DFT results

| Crystal | Space group | Theory | Result |
|---|---|---|---|
| Fe2Ti3 | P4/mmm, No. 123 | r2SCAN | mean net atomic charge of Ti from Bader analysis 0.92 e; mean net atomic charge of Fe from Bader analysis -1.38 e |
| CaS4TaTl | P21/m, No. 11 | r2SCAN+rVV10 | mean net atomic charge of Tl from Bader analysis 0.70 e; mean net atomic charge of Ca from Bader analysis 1.55 e; mean net atomic charge of Ta from Bader analysis 2.03 e; mean net atomic charge of S from Bader analysis -1.07 e |
| AsBrHg3S4 | P63mc, No. 186 | r2SCAN | mean net atomic charge of Hg from Bader analysis 0.60 e; mean net atomic charge of As from Bader analysis 0.86 e; mean net atomic charge of S from Bader analysis -0.53 e; mean net atomic charge of Br from Bader analysis -0.57 e |
| O5PuSb | C2/c, No. 15 | r2SCAN+U | mean net atomic charge of Pu from Bader analysis 2.69 e; mean net atomic charge of Sb from Bader analysis 3.14 e; mean net atomic charge of O from Bader analysis -1.17 e |